1. orthorhombic Ga2Ag5Sr (space group Immm, #71): r2SCAN perceptual lightness L* 90, CIELAB a* -2, b* coordinate in CIELAB colour space 10, C* (CIELAB color) 10